According to DFT-PBE, CaAg4As2 in R-3m has a formation energy of -0.3 eV/atom.
According to DFT-PBEsol, ZrWO4 in P2/c (remark: doubtful: it includes the strain energy of another functional's geometry) has a formation energy of -2.5 eV/atom.
According to DFT-PBEsol, monoclinic Nb2TaCo3 intermetallic in Cm has a formation energy of 0.0 eV/atom.
According to DFT-r2SCAN, hexagonal LiCaGa intermetallic in P-6m2 has a formation energy of -0.3 eV/atom.
According to DFT-PBEsol, monoclinic cadmium gallium oxide CdGa2O4 in Cc has a formation energy of -1.6 eV/atom. Experimentally, CdGa2O4 (Fd-3m) has a formation enthalpy of -324.1 kcal/mol, or -2.008 eV/atom (298 K).
According to SevenNet-0 (machine-learned potential), hexagonal vanadium lead silicide V10Pb3Si3 in P-62m has a formation energy of 0.1 eV/atom.
At the DFT-r2SCAN level, CsZnF3 in Pm-3m shows a formation energy of -2.8 eV/atom.
According to PET-OMat-S (machine-learned potential), Al2TaCo3 in Cm has a formation energy of -0.2 eV/atom.
At the PET-OMAD-S (machine-learned potential) level, trigonal CdZn7S6Te2 in P3m1 shows a formation energy of -0.6 eV/atom.
According to PBE+U, orthorhombic sodium iron iridium oxide NaFe3Ir4O12 in Immm has a formation energy of -1.3 eV/atom.
According to WC, monoclinic Co2GeSi in P21/c has a formation energy of -0.4 eV/atom.
At the SCAN level, cubic AuGaAl intermetallic in F-43m (remark: doubtful: it includes the strain energy of another functional's geometry) shows a formation energy of -0.6 eV/atom.
At the DFT-PBE level, tetragonal gold indium oxide AuInO2 in P4mm (remark: doubtful: it includes the strain energy of another functional's geometry) shows a formation energy of -0.3 eV/atom.
At the r2SCAN+D3(BJ) level, trigonal BiSbTe2 in P3m1 (remark: doubtful: it includes the strain energy of another functional's geometry) shows a formation energy of -0.2 eV/atom.
According to DFT-r2SCAN, trigonal hafnium chromium nitride HfCrN2 in P3m1 (remark: doubtful: it includes the strain energy of another functional's geometry) has a formation energy of -1.0 eV/atom.
According to DFT-PBEsol, rhombohedral zirconium tungsten nitride Zr2W3N5 in R-3m has a formation energy of -0.7 eV/atom.
According to SevenNet-0 (machine-learned potential), monoclinic Hf5N5O2 in C2/m has a formation energy of -2.1 eV/atom.
According to PET-OMAD-S (machine-learned potential), Pb3ZnSnS5 in I4mm has a formation energy of -0.5 eV/atom.
At the DFT-PBEsol level, cubic platinum cobalt silicide PtCoSi in F-43m (remark: doubtful: it includes the strain energy of another functional's geometry) shows a formation energy of -0.6 eV/atom.
At the rev-vdW-DF2 level, orthorhombic Si2O3 in Cmcm shows a formation energy of -2.1 eV/atom.
According to DFT (LDA), trigonal Nb2S2SeTe in P3m1 has a formation energy of -0.9 eV/atom.
According to PET-MAD-S 1.6 (machine-learned potential), Hg4SSe3 in Cm has a formation energy of -0.2 eV/atom.
According to DFT-PBE, rhombohedral Y2Fe15Al2 intermetallic in R-3m has a formation energy of -0.1 eV/atom.
According to DFT-PBE, monoclinic gallium aluminum arsenide Ga5AlAs6 in Cm has a formation energy of -0.4 eV/atom.